First-principles data

| formula | case | functional | remark | result |
|---|---|---|---|---|
| Si(110)–SiO₂ interface | interstitial H (charge +1; 7.6 Å into the Si from the interface; nearest its centre are H at 0.0 Å, Si at 1.6 Å and Si at 1.6 Å) in a stack | PBEsol on HSE06 geometries | atoms' shifts narrowly missed their lab check; one small model of the interface | change in Si 2p binding energy on introducing the defect (initial-state model, 2-atom average at 1.6 Å from the defect centre) 0.95 eV; Si 2p ΔBE due to the defect (initial state, single atom, r = 2.9 Å from the defect centre) 0.35 eV; change in Si 2p binding energy on introducing the defect (initial-state model, 2-atom average at 3.0 Å from the defect centre) 0.35 eV; change in Si 2p binding energy on introducing the defect (initial-state model, 2-atom average at 3.2 Å from the defect centre) 0.36 eV; Si 2p ΔBE due to the defect (initial state, single atom, r = 3.3 Å from the defect centre) 0.40 eV; change in Si 2p binding energy on introducing the defect (initial-state model, 4-atom average at 3.8 Å from the defect centre) 0.29 eV |
| HfO2/SiO2 on Si(110) | Si dangling bond (backed by three Si, a centre of the Pb family) (charge 0; spin moment 1 μB; 0.9 Å into the Si from the Si/SiO2 interface at the channel's upper face; nearest its centre are Si at 0.0 Å, Si at 2.3 Å and Si at 2.3 Å) in a stack | PBEsol on HSE06 geometries | atoms' shifts narrowly missed their lab check; one small model of the interface | change in Si 2p binding energy on introducing the defect (initial-state model, 2-atom average at 3.9 Å from the defect centre) -0.02 eV; O 1s ΔBE due to the defect (initial state, single atom, r = 4.0 Å from the defect centre) 0.02 eV |